Calculated properties

| Crystal | Symmetry | System | Functional | Remark | Result |
|---|---|---|---|---|---|
| cadmium polonide (CdPo) | F-43m, #216 | (110)-oriented surface, t_film = 9.5 Å | HSE06 | - | calculated E_gap 1.4 eV |
| InS | Pnnm | Ge substituting for S, 1 in 16 | r2SCAN+rVV10 | - | substitutional energy 3.2 eV |
| MgZrPdZn | F-43m | (110) surface, 18.3 Å film | HISS | doubtful: it includes the strain energy of another functional's geometry | specific surface energy 1.5 J m⁻² |
| W2Mo3S9Se | Cm, #8 | sheet, number of layers: 1 | HSE06+D3(BJ) | - | CBM effective mass 0.36 m_e |
| Y2RhSi2 | C2/m, #12 | Ag_Rh, site fraction 1/6 | WC | doubtful: it includes the strain energy of another functional's geometry | substitutional energy 1.7 eV |
| TaPt5 | Cmmm, #65 | - | HSE06 | - | calculated E_gap 0.0 eV |
| stannite copper zinc germanium sulfide | I-42m, #121 | Ga_Ge, site fraction 1/5 | PBEsol | - | substitutional energy -0.7 eV |
| Rh2Co3 | R-3m, #166 | - | PBEsol | - | polycrystalline transverse sound velocity 3.443 km/s; elastic-constant Debye temperature TD 499.4 K |